{"compound": "cubic Rb2PdF6", "space_group": "Fm-3m", "system": "under biaxial strain of -3% in the (001) plane", "method": "SevenNet-l3i5 (machine-learned potential)", "energy relative to the unstrained cell [meV/atom]": 2.836, "mean in-plane stress, positive in tension [GPa]": -0.859}
{"compound": "SiSn", "space_group": "Cm", "method": "PBEsol", "remark": "doubtful", "density of states within about 0.2 eV of the Fermi level [states/eV per atom]": 0.076}
{"compound": "trigonal AgAl2NbCo8", "space_group": "P3m1", "method": "r2SCAN", "remark": "doubtful: it includes the strain energy of another functional's geometry", "energy of formation [eV/atom]": 0.0}
{"compound": "rhombohedral Ce2SnPbO6", "space_group": "R3", "system": "under biaxial strain of +3% in the (0001) plane", "method": "PBEsol", "lattice constant a [Å]": 6.359, "lattice constant c [Å]": 14.58, "density [g/cm³]": 6.851, "mean distance to the nearest neighbour [Å]": 2.223, "shortest distance from O to its first shell of neighbours [Å]": 2.198, "longest distance from O to its first shell of neighbours [Å]": 2.358}
{"compound": "tetragonal LaYAl2O6", "space_group": "I-42m", "system": "-0.8% [100] uniaxial strain", "method": "PBEsol", "computed smallest direct gap [eV]": 3.566}
{"compound": "tetragonal PdFeCo3Ni3", "space_group": "P4mm", "method": "MACE-MPA-0 (machine-learned potential)", "remark": "without LO-TO splitting", "top optical phonon [cm-1]": 235}
{"compound": "tetragonal zinc tin phosphide", "space_group": "I-42d", "system": "same cell size and shape as ZnGeP2", "method": "PBE", "hole mass (harmonic mean over directions) [m_e]": 0.185}
{"compound": "tetragonal KCuH3", "space_group": "I4/mcm", "system": "+1.2% [110] uniaxial strain", "method": "PBEsol", "lattice constant a [Å]": 5.650, "lattice constant c [Å]": 6.962, "density [g/cm³]": 3.159, "shortest distance from K to its first shell of neighbours [Å]": 2.667, "longest distance from K to its first shell of neighbours [Å]": 2.825, "mean transverse strain [%]": -0.677}